the orthorhombic HfGeTe4(041) surface in Cmc21 was studied in r²SCAN+D4, where its surface energy equals 0.2 J/m².
the monoclinic Sr4Nb5O15(20-1) surface in C2/m was studied in r²SCAN+rVV10, where its surface energy equals 1.5 J/m².
the triclinic ordered Sn0.9375Si0.0625H4(-111) surface in P1 was studied in r²SCAN+rVV10, where its surface energy equals 0.1 J/m².
Within r²SCAN+rVV10, the delta-NbNi3(100) surface (treated as non-magnetic) is found to have a surface energy of 2.7 J/m².
the monoclinic ordered Hg0.125Cd0.875In2Br4(10-1) surface in C2/m was studied in r²SCAN, where its surface energy equals 0.1 J/m².
Within r²SCAN, the tetragonal Ce2O2Te(103) surface in I4/mmm is found to have a surface energy of 0.7 J/m².
Within r²SCAN+U, the (110) surface of Fe2O2(TeO3) in P21/c is found to have a surface energy of 0.8 J/m².
Within r²SCAN, the spinel Y2CdS4(311) surface in Fd-3m is found to have a surface energy of 0.7 J/m².
the hexagonal Sc3Tc(10-11) surface in P63/mmc was studied in r²SCAN (remark: perhaps lowered by a distortion), where its surface energy equals 1.2 J/m².
Within r²SCAN, the (010) surface of Ca3Al3N5 in P-1 is found to have a surface energy of 1.5 J/m².
Within r²SCAN, the (201) surface of B20 MnSi in P213 is found to have a surface energy of 1.9 J/m².
Within r²SCAN, the (411) surface of Y4Sb3 in I-43d is found to have a surface energy of 1.0 J/m².